Tl2ZrSe3 [P21/m], (010) surface, 4.0 Å film / r2SCAN meta-GGA / electron affinity: 3.64 eV
Ba2CoB2O6 [C2/m], (100) surface, 12.5 Å film / DFT (PBEsol) (remark: not the ground state) / electron affinity: 2.68 eV
BeTlSbCl6 [P3], 2D sheet, 1-layer / rVV10 (remark: doubtful) / electron affinity: 2.00 eV
InSiS3 [P-31m], 2D sheet, 2L / DFT-LDA / electron affinity: 4.73 eV
(11-20)-oriented ZnGeN2 surface [R3m], 6.4 Å thick layer / DFT (PBEsol) / electron affinity: 4.94 eV
MoSeTe [Pnnm], 2D sheet, 2L / rVV10 / electron affinity: 4.04 eV
Tl2Se5 (thallium selenide) [C2/m], (010) surface, 12.3 Å thick layer / HSE06 hybrid DFT / electron affinity: 3.82 eV
Sn2O3 (tin oxide) [C2/m], 2D sheet, 2L / r2SCAN+D3(BJ) / electron affinity: 3.43 eV
(001)-oriented Mg2GeO4 surface [Fddd], 13.5 Å thick layer / HSE06 hybrid DFT / electron affinity: 3.14 eV
LiO2 [Pbca], (001) surface, 11.0 Å film / HSE06 hybrid DFT / electron affinity: 4.08 eV
(11-20)-oriented CdGaSbTe surface [R3m], 6.6 Å thick layer / HSE06 hybrid DFT / electron affinity: 4.16 eV
(010)-oriented Pb3CdSSe3 surface [Cm], 8.4 Å thick layer / r2SCAN+rVV10 / electron affinity: 3.22 eV